Calculated properties

Q: What does HSE06 on r²SCAN geometries give for an O atom (bonded to 3 In and 1 Ga at 1.87 to 2.31 Å) in indium gallium oxide (amorphous, 2 In per 1 Ga) (undefected host, quenched structure no. 3) (remark: such values missed their lab check; a learned potential made the glass; the sign means little, as η is near 1)?
A: The C_Q (e²qQ/h) of ¹⁷O is 2.93 MHz.

Q: What does r²SCAN-D4//ωB97X-D3(BJ) give for the gas-phase dissociative ionization e⁻ + Ru(acac)2(cod) → Ru(acac)2 + cod⁺ + 2 e⁻ (acac: acetylacetonato, cod: 1,5-cyclooctadiene) (remark: not checked against measurements)?
A: The 0 K thermochemical limit for the reaction is 10.67 eV.

Q: What does r²SCAN ΔSCF on r²SCAN+rVV10 geometries give for a C atom (in C7H20NSi, which has no bond to the surface; bonded to 3 H and Si; one of 3 alike) of reacted SiMe3(NEt2) (turned into C7H20NSi (with H from the slab, with no bond to the surface)) on amorphous SiO2 surface with OH at an areal density of 4.1 nm⁻² (adsorbate coverage of 0.69 per nm²) (remark: not checked against measurements; one small patch, and a learned potential made the glass; the surface is metastable, as it has a lower form; other products may be lower)?
A: The core-level C 1s binding-energy shift (relative to C bonded to 3 H and Si in gaseous SiMe3(NEt2)) is 0.47 eV.

Q: What does DFT-HSE06 give for the S_{P}–V_{Ga} center in gallium phosphide (GaP) (charge -1, spin 1/2, about Cs symmetry, nucleus: P with 3 Ga at 2.33 to 2.37 Å, with the most spin, mean of 2 alike) (remark: the isotropic part lacks core polarization)?
A: The ³¹P HFC A_xx (principal value of smallest magnitude) is 369 MHz, the ³¹P principal hyperfine coupling constant (intermediate in magnitude) is 373 MHz and the strongest principal phosphorus-31 hyperfine coupling is 712 MHz.

Q: What does r²SCAN with HSE06 band edges give for the Ag_{i} defect in hexagonal germanium dioxide (remark: a lower state may be missing; an unsure finite-size correction; such peaks were too low in GaN)?
A: The emission maximum assuming radiative electron capture by a center of charge +2 is 3.35 eV.

Q: What does transition-state theory on HSE06//r²SCAN+rVV10 with r²SCAN+rVV10's prefactor give for a single Ru adatom on bare rutile TiO2(110) (remark: the same calculation in r2SCAN+rVV10 missed its lab check on barriers; the adatom is metastable, as it's lower once it enters or rearranges the surface; assumes that the spin changes freely along the path; depends on the slab's thickness)?
A: The single-path hopping rate in the most favorable direction at 25 °C is 8e+09 s⁻¹, the single-path hopping rate in the most favorable direction at 100 °C is 3e+10 s⁻¹ and the single-path hopping rate in the most favorable direction at 250 °C is 1.3e+11 s⁻¹.

Task: estimate the PBE0-D3(BJ)//ωB97X-D3(BJ) result for the product complex (PC) for the ligand exchange SiHCl3(g) + In(CH3)3(g) → SiHCl2CH3(g) + In(CH3)2Cl(g) (S = 0) (remark: not checked against measurements).
Answer: H_rel (298 K, separated reactants as zero) -119.2 kJ/mol

Task: estimate the HSE06 ΔSCF result for an O atom (bonded to 1 H at 0.97 Å and 2 Si at 1.77 to 1.80 Å; bonded to the added H; 0.9 Å into the amorphous SiO2 from the interface at the Si face (0001) of 4H-SiC) at interstitial H (charge +1; 1.4 Å into the amorphous SiO2 from the interface at the Si face (0001) of 4H-SiC) in a stack of nitrided SiO2 on the polar faces of 4H-SiC (remark: atoms' shifts narrowly missed their lab check; one small model of the interface).
Answer: O 1s core-electron binding energy shift (ΔCEBE), zeroed at the interior average of the amorphous SiO2 film without the defect 2.79 eV

Q: What does DD-r²SCAN give for the O_{i}–O_{i} center in beta-silicon nitride (total spin moment of 0 μB in the -2 charge state and 1 μB in the -3 charge state, with a metastable structure in the -2 charge state) (remark: a lower electronic state was found; one charge is never the lowest (negative U); the pair isn't bound at some charges; other motions may carry the capture; from an extrapolated curve; such barriers missed their lab check, and real ones can be far lower)?
A: The E_b (Marcus), hole capture, q = -3 is 0.01 eV.

Q: What does rev-vdW-DF2//r²SCAN+rVV10 give for O3 adsorbed on the bare a-Al2O3 surface (a = amorphous) (adsorbed without dissociation, 0.90/nm²) (remark: not checked against measurements; one small patch, and a learned potential made the glass)?
A: The adsorbate binding energy E_b (more negative = stronger binding) is -1.05 eV.

Q: What does RPBE give for Cu diffusion along the Σ13 (510)[001] symmetric tilt grain boundary in fcc Al (remark: the same calculation in r2SCAN missed its lab check; may depend on the cell's width)?
A: The Cu interstitial(cy) migration barrier along [1-50] is 1.22 eV.

Task: estimate the r²SCAN molecular dynamics result for the recoil ejection of I from the surface of I-modified H-Si(111) (originally one H on each top Si, 2.6 I/nm² in place of H) (outermost I coordinated to 1 Si of the surface, kicked straight out along the normal, lateral cell area 1.15 nm², 0 K) (remark: this method missed its lab check on differences between elements' cohesive energies; from the kinematics of one elastic head-on hit from behind, so not a sputtering threshold).
Answer: He ion energy required to give the threshold recoil in a head-on elastic collision 34.9 eV, Ne ion energy required to give the threshold recoil in a head-on elastic collision 8.73 eV, Ar ion energy required to give the threshold recoil in a head-on elastic collision 5.67 eV, Kr ion energy required to give the threshold recoil in a head-on elastic collision 4.31 eV, Xe ion energy required to give the threshold recoil in a head-on elastic collision 4.13 eV and threshold electron energy for knock-on ejection 200 keV